A vacancy–H defect pair (V_{C}–Hᵢ) in carbon [Fd3̄m, cubic] (charge -2, spin 1/2, about Cs symmetry, nucleus: C with 4 C at 1.48 to 1.55 Å, 1.48 Å from the atom with the most spin, mean of 2 alike, the lower in isotropic coupling's size of 2 such) was studied in HSE06, where its isotropic ¹³C hyperfine coupling a equals -14.5 MHz, its axial ¹³C hyperfine coupling b (A∥ = a + 2b) equals 0.87 MHz, its net spin on the atom (in its Voronoi cell) equals -0.005 electrons, its net s spin on the atom (in its PAW sphere) equals -0.002 electrons and its net p spin on the atom (in its PAW sphere) equals -0.009 electrons. Al on Si's site next to a vacancy of C in 4H-SiC [P63mc] (4H polytype, charge -2, spin 1/2, on the hexagonal site of Si and the quasi-cubic site of C, about Cs symmetry, nucleus: C with 3 Si at 1.84 to 1.86 Å and 1 Al at 2.05 Å, 3.57 Å from the atom with the most spin, mean of 2 alike) was studied in r2SCAN on HSE06 geometries (remark: in a test radical the isotropic part was over 25% off the all-electron value), where its isotropic ¹³C hyperfine coupling a equals 12.3 MHz and its axial ¹³C hyperfine coupling b (A∥ = a + 2b) equals 1.81 MHz. Within HSE06, a C–O defect pair (C_{Al}–Oᵢ) in corundum (alumina) (charge +2, spin 1/2, about C1 symmetry, nucleus: C with 4 O at 1.37 to 1.41 Å, part of the defect, 2.83 Å from the atom with the most spin) is found to have an isotropic ¹³C hyperfine coupling a of -3.06 MHz, an axial ¹³C hyperfine coupling b (A∥ = a + 2b) of 0.99 MHz, a net spin on the atom (in its Voronoi cell) of 0.001 electrons and a net p spin on the atom (in its PAW sphere) of 0.001 electrons. Interstitial C in β-Si3N4 [P63/m] (charge +3, spin 1/2, about Cs symmetry, nucleus: C with 3 N at 1.41 to 1.43 Å and 2 Si at 2.18 Å, part of the defect and with the most spin) was studied in HSE06, where its isotropic ¹³C hyperfine coupling a equals 233 MHz, its axial ¹³C hyperfine coupling b (A∥ = a + 2b) equals 61.8 MHz, its net spin on the atom (in its Voronoi cell) equals 0.544 electrons, its net s spin on the atom (in its PAW sphere) equals 0.041 electrons and its net p spin on the atom (in its PAW sphere) equals 0.315 electrons.